{"compound": "cobalt fluoride CoF3", "space_group": "Pnma", "method": "r²SCAN+U", "magnetic moment per atom [Bohr magnetons per atom]": 0.0}
{"compound": "rubidium cobalt oxide Rb2Co2O5", "space_group": "Cmce", "method": "r²SCAN+U", "magnetic moment per atom [Bohr magnetons per atom]": 0.0}
{"compound": "BaAuBO3", "space_group": "C2/c", "method": "r2SCAN", "magnetic moment per atom [Bohr magnetons per atom]": 0.0}
{"compound": "PuNi3-type YNi3", "method": "PBE", "magnetic moment per atom [Bohr magnetons per atom]": 0.1, "experiment": "saturation moment per atom = 0.03 μB (magnetic measurement)"}
{"compound": "lead chloride PbCl2", "space_group": "P-62m", "method": "r²SCAN+rVV10", "magnetic moment per atom [Bohr magnetons per atom]": 0.0}
{"compound": "Ca2Rh3Si", "space_group": "P63/mmc", "method": "r2SCAN", "magnetic moment per atom [Bohr magnetons per atom]": 0.0}
{"compound": "ErOBr", "space_group": "R-3m", "method": "PBE", "remark": "4f moments left out", "magnetic moment per atom [Bohr magnetons per atom]": 0.0}
{"compound": "vanadium oxide VO2", "space_group": "Pca2_1", "method": "HSE06", "magnetic moment per atom [Bohr magnetons per atom]": 0.3}
{"compound": "rubidium potassium magnesium fluoride RbKMg2F6", "space_group": "Fm-3m", "method": "HSE06", "magnetic moment per atom [Bohr magnetons per atom]": 0.0}
{"compound": "CsKPt intermetallic", "space_group": "Pnma", "method": "r2SCAN", "magnetic moment per atom [Bohr magnetons per atom]": 0.0}
{"compound": "lithium europium arsenide LiEuAs", "space_group": "P-6m2", "method": "r²SCAN+rVV10", "magnetic moment per atom [Bohr magnetons per atom]": 2.3}
{"compound": "cesium oxide Cs2O", "space_group": "Pa-3", "method": "PBE", "magnetic moment per atom [Bohr magnetons per atom]": 0.0}
{"compound": "Li7BeB3N6", "space_group": "C2", "method": "r²SCAN+rVV10", "magnetic moment per atom [Bohr magnetons per atom]": 0.0}
{"compound": "europium beryllium silicide Eu2BeSi3", "space_group": "Imm2", "method": "r2SCAN", "magnetic moment per atom [Bohr magnetons per atom]": 0.0}
{"compound": "lutetium bismuth selenide LuBiSe3", "space_group": "R3m", "method": "r²SCAN+rVV10", "magnetic moment per atom [Bohr magnetons per atom]": 0.0}
{"compound": "thorium osmium oxide ThOs2O6", "space_group": "P2_1/m", "method": "r2SCAN", "magnetic moment per atom [Bohr magnetons per atom]": 0.0}
{"compound": "TiOF", "space_group": "Pmmn", "method": "r²SCAN+rVV10", "remark": "the magnetic order is undecided", "magnetic moment per atom [Bohr magnetons per atom]": 0.0}
{"compound": "Sr2NbMoO6", "space_group": "P21/c", "method": "r2SCAN", "magnetic moment per atom [Bohr magnetons per atom]": 0.0}
{"compound": "Cs2Zn2(SO4)3", "space_group": "P1", "method": "r2SCAN", "magnetic moment per atom [Bohr magnetons per atom]": 0.0}
{"compound": "LiBH4", "space_group": "I-42m", "method": "r2SCAN", "magnetic moment per atom [Bohr magnetons per atom]": 0.0}
{"compound": "ThTe2Se", "space_group": "Cmcm", "method": "HSEsol", "magnetic moment per atom [Bohr magnetons per atom]": 0.0}
{"compound": "BaReIr5P2", "space_group": "P4/mmm", "method": "r2SCAN", "magnetic moment per atom [Bohr magnetons per atom]": 0.0}
{"compound": "zirconium manganese arsenide ZrMnAs", "space_group": "P4/nmm", "method": "r2SCAN", "magnetic moment per atom [Bohr magnetons per atom]": 0.8}
{"compound": "rubidium sulfide Rb2S", "space_group": "I4_1/amd", "method": "r²SCAN+rVV10", "magnetic moment per atom [Bohr magnetons per atom]": 0.0}